DFT results

## TaNi₄P₂ in P4₂/mnm
DFT (PBEsol) results
calculated band-gap energy: 0.0 eV